When CaMg₂InO [P4/mmm] is calculated with LDA, the energy of formation is -1.27 eV per atom. We ran r2SCAN+rVV10 on Y₄Zr₃O₁₂ [P1̄] (remark: doubtful: it includes the strain energy of another functional's geometry) and found that its energy of formation is -3.96 eV per atom. Measurements on GeO2 (phase not stated) find a formation enthalpy of -1.86 eV/atom (298 K). We ran r2SCAN on germania (GeO₂) [Ibam] and found that its energy of formation is -1.74 eV per atom. When Cd4Au4InSn3 [P-43m] is calculated with MS-PBEl, the energy of formation is -0.25 eV per atom. We ran r2SCAN on YCr2O6 [P-31m] and found that its energy of formation is -2.53 eV per atom. When Zr₅Ti₃N₈ [P4/mmm] is calculated with SevenNet-0 (machine-learned potential), the energy of formation is -1.68 eV per atom. We ran PBEsol on Ag₄Pt₅ [I4/mmm] and found that its energy of formation is 0.05 eV per atom. When ScAgZrS₄ [Imma] is calculated with HSE06, the energy of formation is -1.58 eV per atom.